Calculations on the reaction MoO2I2(g) + 2/3 NH3(g) → Mo(s) + 1/3 N2(g) + O2(g) + 2 HI(g) with optB88-vdW//rev-vdW-DF2 (remark: this method missed its lab check, putting depositions too far uphill) yield a reaction energy (electronic) of 6.20 eV, a ΔrG at 200 °C, pi = 1 bar for every gas of 4.92 eV, a ΔrG at 300 °C, pi = 1 bar for every gas of 4.71 eV and a ΔrG at 400 °C, pi = 1 bar for every gas of 4.49 eV.